DFT results

ωB97M-V/SMD//B3LYP-D4 gives the third intermediate in the aqueous oxidation of the Ge-Si bond of Ge(OH)3-SiH3 (a cluster model of SiGe) by peracetic acid (3 further explicit waters, etchant at 1 mol/L, multistep oxidation; at this point: with the bond broken and nothing in its place) an intrinsic atomic orbital partial charge on the central germanium atom of 0.86 e and a charge of the departing Si atom in the intrinsic atomic orbital basis of 1.01 e. HISS gives near-interfacial interstitial H in a stack of nitrided SiO2 on the polar faces of 4H-SiC (1.0 Å into the 4H-SiC from interface 1, the Si face, (0001), of 4H-SiC against nitrided SiO2, bonded to 1 C + 1 Si at charge +1, bonded to 2 Si at charge -1) (remark: one site in one model; a metastable level in HSE06; its depth differs with its charge; the same calculation in HSE06 missed its lab check) a (0/-1) charge transition level above the VBM of 4H-SiC of 2.17 eV. PBE0-D3(BJ)//ωB97X-D3(BJ) predicts that the gas-phase ion-pair formation e⁻ + SiCl(NMe2)2 → SiCl(NMe2)⁺ + NMe2⁻ + e⁻ (remark: not checked against measurements) has a thermodynamic energy threshold E_thr at 0 K of 10.02 eV. optB88-vdW//rev-vdW-DF2 gives the reaction Si3H8* → SiH3SiH2SiH2* + H* on Ni/Si-terminated NiSi(010) (axes b < a < c) (remark: not checked against measurements; an adsorbate has partly split) a reaction energy relative to isolated adsorbed species, without coadsorbate interactions of -0.49 eV.